Simulation summary

We ran HSE on a Co_Ni center in Ti5Ni4P4 (P-1, #2) (substitution level 1/8) and found that its DOS within ~0.4 eV of E_F is 0.472 states/eV per atom.
We ran PET-OMAD-S (machine-learned potential) on a neutral La vacancy in La4Sn3 (I-43d) (28-atom cell, Sn-rich) and found that its energy of formation is 1.00 eV.